DFT results

| crystal | space group | system | theory | remark | result |
|---|---|---|---|---|---|
| La3ZnAlS7 | P63 | n-type conduction | HSE06 + spin-orbit coupling | - | thermopower at 600 K for a doping level of 1e+18 cm⁻³ -651 μV K⁻¹; thermopower at 600 K for a doping level of 1e+19 cm⁻³ -453 μV K⁻¹; thermopower at 600 K for a doping level of 1e+20 cm⁻³ -256 μV K⁻¹; thermopower at 600 K for a doping level of 1e+21 cm⁻³ -78 μV K⁻¹ |
| BaCaSn | Pnma | hole-type charge carriers | r2SCAN + spin-orbit coupling | The undoped crystal's own electrons and holes change the coefficient by 10 μV/K or more up to 10¹⁹ per cm³ at 600 K and up to 10²⁰ at 900 K, and the second set's often at heavier doping and lower temperature too. Those values, of which some even have their sign reversed, hang on the gap, and on giving electrons and holes the same relaxation time. r2SCAN usually makes a gap too narrow. HSE06 gives these bands a gap of 0.57 eV | thermopower at 600 K for a doping level of 1e+18 cm⁻³ 50 μV K⁻¹; thermopower at 600 K for a doping level of 1e+19 cm⁻³ 425 μV K⁻¹; thermopower at 600 K for a doping level of 1e+20 cm⁻³ 251 μV K⁻¹; thermopower at 600 K for a doping level of 1e+21 cm⁻³ 90 μV K⁻¹ |
| BaCaGa4O8 | Imm2 | n-type conduction | r2SCAN + spin-orbit coupling | - | thermopower at 600 K for a doping level of 1e+18 cm⁻³ -457 μV K⁻¹; thermopower at 600 K for a doping level of 1e+19 cm⁻³ -263 μV K⁻¹; thermopower at 600 K for a doping level of 1e+20 cm⁻³ -100 μV K⁻¹ |
| α-titanium nitride bromide | Pmmn | n-type conduction | HSE06 + spin-orbit coupling | - | thermopower at 600 K for a doping level of 1e+18 cm⁻³ -546 μV K⁻¹; thermopower at 600 K for a doping level of 1e+19 cm⁻³ -348 μV K⁻¹; thermopower at 600 K for a doping level of 1e+20 cm⁻³ -152 μV K⁻¹; thermopower at 600 K for a doping level of 1e+21 cm⁻³ -22 μV K⁻¹ |